r²SCAN molecular dynamics predicts that one impact of a neutral 50 eV Ar atom on (0001) face of α-quartz SiO2 bearing 9.7 geminal Si–OH per nm², after 2.8 HCl per nm² were added (incident along the normal, on a line that passes 1.88 Å from Cl 2.1 Å above the top and 0.48 Å from H 0.6 Å above the top, slab at 0 K, depths below the host's highest atom, negative above it) (remark: one trajectory, not a mean) has a projectile nearest-neighbour distance after 0.8 fs of 3.71 Å, a projectile nearest-neighbour distance after 5 fs of 3.17 Å, a projectile nearest-neighbour distance after 9.2 fs of 2.68 Å, a projectile nearest-neighbour distance after 13.4 fs of 2.28 Å, a projectile nearest-neighbour distance after 17.6 fs of 2.06 Å and a projectile nearest-neighbour distance after 22 fs of 1.68 Å.
DFT-r2SCAN gives an O atom (bonded to 3 Ga; 2.67 Å from the defect) at an O vacancy holding one H (charge -1; as H on metal; the missing O was bonded to 1 In and 2 Ga; nearest metals Ga at 1.4 Å, Ga at 1.6 Å, In at 2.4 Å, Ga at 2.9 Å and Ga at 3.4 Å) in amorphous In-Ga oxide (In:Ga = 1:5) (remark: such values missed their lab check; a learned potential made the glass; metals trap two of the electrons, and in HSE06 such forms are almost never as stable as charge +1) a ¹⁷O quadrupolar coupling constant C_Q of 5.64 MHz and an EFG asymmetry parameter η of 0.25.
r²SCAN+rVV10 predicts that ZB ZnO containing gallium dopants on 8.33% of cation sites and compensating cation vacancies at a site fraction of 4.17% (zero pressure, one Zn42Ga4O48 SQS) has an effective CN of Zn of 4.0, a mean bond length of zinc atoms of 1.962 Å, an effective CN of Ga of 3.9, a mean bond length of gallium atoms of 1.854 Å, an effective CN of O of 3.8 and a mean bond length of oxygen atoms of 1.950 Å.
DFT-r2SCAN predicts that hydrogen interstitial (H_i) in amorphous Sn-Zn oxide with Sn:Zn = 1:1 (q = -1, O–H group with O–Sn = 2.17 Å, O–Zn = 2.17, 2.18 Å, H···O = 1.7 Å to the next O) (remark: a learned potential made the glass; this method's wavenumbers just missed their lab check) has a harmonic vibrational frequency of the O-H stretch of 3064 1/cm, a R_O-H of 0.998 Å and a QTAIM charge of H of 0.62 e.